Simulation summary

Task: estimate the PBE+D4 result for a 2D sheet of BiGaCS (No. 160) (3 layers) (remark: doubtful).
Answer: electron affinity 6.21 eV

Task: estimate the GGA-PBE result for the (100) surface of Cs2TiBrICl4 (I4mm) (14.8 Å film).
Answer: electron affinity 4.77 eV